DFT results

[r2SCAN+rVV10 with HSE06 band edges] Be(0001) (P6₃/mmc)/Ga₂Se₃(010) (Cc) Schottky contact (remark: this method failed a lab check: a barrier's change between two metals on one substrate): electron barrier = 0.65 eV, hole barrier = 1.40 eV
[r²SCAN] film of crystalline Pt₃Hf on amorphous HfSiO₄, with 7 interfacial O atoms per nm² (remark: a learned potential made the glass): work function of the parted electrode = 5.172 eV, unrelaxed work of separation = 2.441 J/m²